Calculated properties

We ran hybrid DFT (HSE06) on AlYCO (space group P6<sub>3</sub>mc) and found that its electronic part of the relative permittivity (ε<sub>el</sub>) is 6.31, its index of refraction (n) is 2.51, its linear birefringence is 0.311, its reflectivity below the band gap is 0.185 and its high-frequency polarizability α<sub>∞</sub> is 8.16 Å³ per formula unit.
When Gd3ScO6 (space group Cmc21) is calculated with hybrid DFT (HSE06), the electronic part of the relative permittivity (ε<sub>el</sub>) is 3.96, the index of refraction (n) is 1.99, the linear birefringence is 0.045, the reflectivity below the band gap is 0.110 and the high-frequency polarizability α<sub>∞</sub> is 16.7 Å³ per formula unit.
Experiment gives Li3N (P6/mmm) a refractive index of 2.12 (at 589 nm). When trilithium nitride (space group P6/mmm) is calculated with DFT (r2SCAN) (remark: has imaginary modes), the electronic part of the relative permittivity (ε<sub>el</sub>) is 5.12, the ionic dielectric constant is 4.73, the index of refraction (n) is 2.26, the linear birefringence is 0.055, the reflectivity below the band gap is 0.150 and the high-frequency polarizability α<sub>∞</sub> is 6.01 Å³ per formula unit.
We ran DFT (r2SCAN) on dissakisite CaLaMgAl<sub>2</sub>Si<sub>3</sub>O<sub>13</sub>H and found that its electronic part of the relative permittivity (ε<sub>el</sub>) is 3.08, its ionic dielectric constant is 10.1, its index of refraction (n) is 1.75, its linear birefringence is 0.022, its reflectivity below the band gap is 0.075 and its high-frequency polarizability α<sub>∞</sub> is 22.7 Å³ per formula unit.
When Na3Sr3GaAs4 (space group P63mc) is calculated with r²SCAN and r²SCAN+rVV10, the electronic part of the relative permittivity (ε<sub>el</sub>) is 7.32, the ionic dielectric constant is 6.99, the index of refraction (n) is 2.71, the linear birefringence is 0.144, the reflectivity below the band gap is 0.212 and the high-frequency polarizability α<sub>∞</sub> is 48.2 Å³ per formula unit.
We ran DFT (r2SCAN) on cubic triberyllium dinitride and found that its electronic part of the relative permittivity (ε<sub>el</sub>) is 4.31, its ionic dielectric constant is 6.26, its index of refraction (n) is 2.08, its linear birefringence is 0.000, its reflectivity below the band gap is 0.122 and its high-frequency polarizability α<sub>∞</sub> is 4.18 Å³ per formula unit.
When AlSiSe<sub>3</sub> (space group P-31m) is calculated with r²SCAN and r²SCAN+rVV10, the electronic part of the relative permittivity (ε<sub>el</sub>) is 6.91, the ionic dielectric constant is 4.03, the index of refraction (n) is 2.63, the linear birefringence is 0.641, the reflectivity below the band gap is 0.202 and the high-frequency polarizability α<sub>∞</sub> is 18.1 Å³ per formula unit.
We ran hybrid DFT (HSE06) on Ba3Sb2S7 (space group C2/c) and found that its electronic part of the relative permittivity (ε<sub>el</sub>) is 5.16, its index of refraction (n) is 2.27, its linear birefringence is 0.032, its reflectivity below the band gap is 0.151 and its high-frequency polarizability α<sub>∞</sub> is 48.1 Å³ per formula unit.